Calculated properties

Calculations on a Zn atom (bonded to 3 O; 3.31 Å from the defect) at an O vacancy holding one H (charge +1; as H on metal; the missing O was bonded to 2 In, 1 Ga and 1 Zn; nearest metals In at 2.0 Å, Zn at 2.1 Å, In at 2.4 Å, Ga at 3.0 Å and Ga at 3.3 Å) in a-In–Ga–Zn–O with cation ratio In:Ga:Zn = 1:3:2 with HSE06 on r2SCAN geometries (remark: such values missed their lab check; a learned potential made the glass) yield a ⁶⁷Zn C_Q of 48.1 MHz.